crystal & space group & theory & calculated band gap [eV] \\
\hline
BaN6 (barium azide) & Fddd & r2SCAN-L & 3.8 \\